Simulation summary

Formula  System  Theory  Remark  Result
isolated Se⁰–Bi⁰ atom pair  unrestricted formalism, lowest electronic state obtained  scalar-relativistic r²SCAN  -  excess of α over β electrons at an interatomic distance of 0.8 Å 1; excess of α over β electrons at an interatomic distance of 0.9 Å 1; excess of α over β electrons at an interatomic distance of 1 Å 1; excess of α over β electrons at an interatomic distance of 1.1 Å 1; excess of α over β electrons at an interatomic distance of 1.2 Å 1; excess of α over β electrons at an interatomic distance of 1.3 Å 1
underdense amorphous InGaZnO4 of density 4.75 g/cm³  metal with a share of the trapped electrons at interstitial H (charge -1; with two electrons trapped on metals)  LAK ΔSCF on r²SCAN geometries  not checked against measurements; a learned potential made the glass; without the cell's charged background, about 0.2 eV higher per unit of positive charge; some sites may ionize in a larger cell; some sites include a lasting rearrangement of the glass; most sites are probably less stable than at charge +1  In 3d XPS binding-energy shift from the element's average in the defect-free film (mean over 32 In-occupied sites) -0.55 eV; lowest In 3d chemical shift from the mean indium binding energy in the defect-free film (32 sites where the atom is indium) -1.47 eV; highest indium 3d binding-energy shift among the 32 sites occupied by indium, with that element's mean in the defect-free film taken as zero 0.08 eV; avg. ΔBE(In 3d) (6 sites bonded to 2 O, vs. mean In BE of the defect-free film) -0.45 eV; avg. ΔBE(In 3d) (17 sites bonded to 3 O, vs. mean In BE of the defect-free film) -0.53 eV; avg. ΔBE(In 3d) (6 sites bonded to 4 O, vs. mean In BE of the defect-free film) -0.65 eV
isolated F⁰–As⁰ atom pair  state: lowest found, energy reference: free atoms  scalar-relativistic PBE0  not checked against measurements  two-body interaction energy at 0.15 Å separation 9931.4 eV; two-body interaction energy at 0.2 Å separation 5699.9 eV; two-body interaction energy at 0.25 Å separation 3654.4 eV; two-body interaction energy at 0.3 Å separation 2418.1 eV; two-body interaction energy at 0.35 Å separation 1635.6 eV; two-body interaction energy at 0.4 Å separation 1139.6 eV
clean TiN(100) surface  Hf atom (bonded to 3 N and 5 C, and to N of the surface) of intact adsorbed HfCp(NMe2)3, adsorbed at an areal density of 0.86/nm²  PBEsol ΔSCF on r²SCAN+rVV10 geometries  its lab check passed, but had no case like this; its calibration, in a metal, may not carry over; less sure for a transition metal in a compound  hafnium 4f7/2 electron binding energy below the Fermi level after calibration against a single experimental peak 16.19 eV
substitutionally doped 2H-MoTe2 (P63/mmc, P on Te, site fraction 6.25%, N_P = 1.6×10²¹ cm⁻³)  bulk layered structure, periodically repeated neutral impurities, r2SCAN+rVV10 lattice of the pure host, spin-orbit coupling not included  HSE06 on r²SCAN+rVV10 geometries  not checked against measurements; its carriers are neither clearly free nor bound; the valence band edge is ill-defined  shift caused by doping in the lowest of the levels split from the top of the valence band -0.361 eV; lowest-sublevel spectral weight of the split valence band edge Ev 49 %; doping-induced shift of the second-lowest VBM-derived level 0.814 eV; spectral weight of the second-lowest VBM-derived level 45 %
intermediate in the aqueous cleavage of the Si-O bond of SiH(SiH3)2-OH (a cluster model of silicon) by F⁻  3 further explicit waters, etchant at 1 mol/L, associative path; at this point: adduct  B3LYP-D4/C-PCM  -  silicon–oxygen separation along the bond to the leaving group 1.882 angstrom; length of the new Si-F bond 1.794 angstrom; bond angle between the newly attached and departing groups 175 degrees
Ga2O3 with an amorphous structure  H atom (neighbours Ga at 1.77 Å (which has 4 O), Ga at 1.94 Å (4 O); nearest O at 1.54 and 2.28 Å) at interstitial H (charge 0; as H on metal; nearest metals Ga at 1.8 Å, Ga at 1.9 Å, Ga at 2.4 Å, Ga at 2.9 Å and Ga at 3.0 Å)  r²SCAN  a learned potential made the glass; the structure isn't a minimum in HSE06; this form is never the stable one in HSE06  isotropic hyperfine coupling a_iso(¹H) 839 MHz; smallest-magnitude eigenvalue of the ¹H hyperfine matrix 830 MHz; intermediate-magnitude principal value of the ¹H hyperfine tensor 836 MHz; principal value of A(¹H) with the largest magnitude 851 MHz
gas-phase formation of SiBr3CH2CH3 and Zn(C2H5)Br from SiBr4 and Zn(C2H5)2 via ligand exchange  -  PW6B95-D3(BJ)//ωB97X-D3(BJ)  not checked against measurements  activation enthalpy at 298 K relative to the separated reactants on the singlet surface 69.5 kJ/mol